Computed values

We ran HSE06 hybrid DFT on ZnIn2Se2S2 [Cmm2] and found that its calculated bandgap energy is 1.99 eV.
When a (010)-oriented monoclinic Ca₆SeTe₅ surface [#12] (thickness t = 19.8 Å) is calculated with GGA-PBEsol, the calculated bandgap energy is 1.19 eV.